Calculations on the reaction CH3O3S* + H* → MeSO3H at a full inhibitor layer of methanesulfonic acid (bound by MeSO3H + OH* → CH3SO3* + H2O; 3.4 per nm²) on a-SiO<sub>2</sub> (4.1 OH/nm²) (slab cell with a surface area of 1.45 nm²) with transition-state theory on rev-vdW-DF2//r2SCAN+rVV10 (remark: r2SCAN+rVV10 missed its lab check on layers' densities and losses; one patch of a glass that a learned potential made; the adsorbed product is no minimum; the loss may only thin the layer; the products lie above the transition state; the slab has a lower form) yield a lg(r<sub>net</sub> / s⁻¹) per site, competing pathways excluded, T = 150 °C of -2.6, a lg(r<sub>net</sub> / s⁻¹) per site, competing pathways excluded, T = 250 °C of 1.4, a lg(r<sub>net</sub> / s⁻¹) per site, competing pathways excluded, T = 350 °C of 4.0 and a lg(r<sub>net</sub> / s⁻¹) per site, competing pathways excluded, T = 450 °C of 5.7.